Task: estimate the r2SCAN result for Ta2Ru2NiCo3 (C2/m, No. 12).
Answer: mean distance from the Ni site to its 12 nearest neighbours 2.625 Å